Calculated properties

At the r²SCAN level, Sr5Al6O14 in Cmc21 shows an atomic volume of 13.9 Å³/atom.